r2SCAN+rVV10 gives the reaction HfCp2Cl2 → C10H9Cl2Hf* + H* (by C-H scission; HfCp2Cl2 = dichlorobis(cyclopentadienyl)hafnium) at a full inhibitor layer of butanethiol (bound by BuSH → C4H9S* + ½ H2; 6.1 per nm²), less one molecule per cell, on bare W(110) surface (lateral cell area: 1.48 nm²) (remark: the inhibitors move aside, over an unknown barrier; the reference layer relaxed to a lower form) a reacting C-H distance at the transition state of 1.63 angstrom, a reacting H-W distance at the transition state of 1.80 angstrom and a reacting C-W distance at the transition state of 2.50 angstrom.
r2SCAN+rVV10 predicts that the reaction Hf(NMe2)4 → C8H23HfN4* + H* (by C-H scission; Hf(NMe2)4 = tetrakis(dimethylamido)hafnium) at a full inhibitor layer of aniline (bound by aniline → C6H6N* + ½ H2; 3.3 per nm²) on bare Ru(10-10) (0.92 nm² cell) (remark: an unconfirmed saddle; r2SCAN+rVV10's magnetism here may be an artefact; the inhibitors move aside, over an unknown barrier) has a reacting C-H distance at the transition state of 1.66 angstrom, a reacting H-Ru distance at the transition state of 2.74 angstrom and a reacting C-Ru distance at the transition state of 3.25 angstrom.
r2SCAN+rVV10 predicts that the reaction Ru(EtCp)2 → C14H17Ru* + H* (by C-H scission; Ru(EtCp)2 = bis(ethylcyclopentadienyl)ruthenium) at a full inhibitor layer of (dimethylamino)dimethyl(octyl)silane (bound by SiMe2(nOct)(NMe2) → SiC12H28N* + ½ H2; 1.3 per nm²) on bare Cu(111) surface (lateral cell area: 1.48 nm²) (remark: an unconfirmed saddle; the inhibitors move aside, over an unknown barrier) has a reacting C-H distance at the transition state of 1.62 angstrom, a reacting H-Cu distance at the transition state of 1.74 angstrom and a reacting C-Cu distance at the transition state of 2.05 angstrom.